Computed values

Q: What does PBEsol ΔSCF on r2SCAN+rVV10 geometries give for a surface Si atom (bonded to 2 Si and Ge, and to O of the adsorbate; 3.5 Å below the adsorbate-free surface's top heavy atom) beside reacted H2O2 (split into 2 × OH (on Si)) on chlorine-passivated Si0.5Ge0.5(100)-2×1 surface (one Cl on each dimer atom) (coverage 0.82 per nm²) (remark: one random arrangement of the alloy; other products may be lower)?
A: The EB(Si 2p3/2) (adsorbate-free surface E_vac = 0, calibrated to one experimental line) is 106.11 eV and the XPS chemical shift of Si 2p3/2 from the substrate component is 0.74 eV.

Q: What does PBEsol ΔSCF on r2SCAN+rVV10 geometries give for a Si atom (in C2H10N3Si; bonded to H and 2 N, and to N of the surface) of the adsorbed product of the step N-SiH(NMe2)2* + N2H4 → N-SiH(NMe2)(NHNH2)* + HNMe2 (earlier: SiH(NMe2)3 binds at N-H and loses NMe2 as HNMe2) on β-Si3N4(0001) (6.0 NH2/nm², 6.0 NH/nm²) (coverage 0.67 per nm²) (remark: its lab check passed, but had no case like this; the product may have lower forms)?
A: The EB(Si 2p3/2) (adsorbate-free surface E_vac = 0, calibrated to one experimental line) is 105.03 eV and the XPS chemical shift of Si 2p3/2 from the substrate component is 0.48 eV.